crystal  space group  case  functional  remark  result
AlSnS2  I4/mcm  (100) surface, 15.6 Å film  r²SCAN+SOC  doubtful  E_vac − E_F 4.5 eV
tetragonal In3Sn  I4/mmm  -  GGA-PBEsol  -  formation energy per atom 0.0 eV/atom
monoclinic ordered TaWS1.5Se2.5  Pm  neutral V_Ta (site 1 of 2), simulation box of 24 atoms  r²SCAN+SOC  -  electronic density of states near the Fermi level (within about 0.4 eV) 0.238 states/eV per atom
monoclinic BaAgBiSe3  P21/m  Sn_Bi, 1 out of 4  optB88-vdW  doubtful  net spin magnetisation per cell 0.388 μ_B; maximum spin magnetic moment on a single atom 0.069 μ_B